DFT results

Ba2BiO6Sc in Fm-3m, #225, P4/mmm ordered phase, 100% dissimilar pairs
functional: DFT (r2SCAN)
energy relative to the P4/mmm ordering with 33% unlike pairs: -60.01 meV/atom

RuCoAl2 in I41/amd
functional: rSCAN
remark: doubtful: it includes the strain energy of another functional's geometry
energy relative to the P4/mmm ordering with 33% unlike pairs: -11.16 meV/atom

BaHf2O6Sr in P4/mmm, #123, P4/mmm ordered phase, 67% dissimilar pairs
functional: MACE-MPA-0 (machine-learned potential)
energy relative to the P4/mmm ordering with 33% unlike pairs: 1.819 meV/atom